With hybrid DFT (HSE06), we obtain for Ge substituting for Cu in Pt2CuAl (space group P4/mmm) (1 in 8) a substitution energy of 0.22 eV.